MS-PBEl predicts that 1T-MnSe2 (+1.5% biaxial strain in the (0001) plane) has a density of states within about 0.2 eV of the Fermi energy of 0.234 states/eV per atom, an average Fermi velocity of 4.388 10⁵ m/s, a spin polarisation of the electronic states near the Fermi level of 79.38 % and a max. atomic spin moment ms of 3.328 Bohr magnetons. In experiments on unstrained MnSe2 (cubic, Pa-3), the ordered moment is 5 μB (for Mn, 4.2 K).
optPBE-vdW gives Mg4SbPN6 in Cm a theoretical energy band gap of 2.02 eV.